DFT results

crystal; case; method; lower of the two H vibrational frequencies perpendicular to the path (host atoms fixed) [1/cm]; higher frequency of the two H modes orthogonal to the reaction coordinate in a rigid host [1/cm]
transition state for H diffusion into Rh(110); H coverage 1.6 atoms/nm², between the most stable surface site and the most stable subsurface site up to 2.15 Å deep; rev-vdW-DF2; 1271; 1473